1. LaO2 (space group No. 12): HSE06 calculated direct band gap 5.471 eV
2. Ti2HgBr4 (space group C2/m): PBEsol formation energy -1.11 eV/atom
3. Ti5Rh4Al (space group No. 123): vdW-DF density of states within about 0.2 eV of the Fermi energy 1.185 states/eV per atom
4. aurous cyanide (space group No. 183): r²SCAN+D3(BJ) V/N 16.4 Å3/atom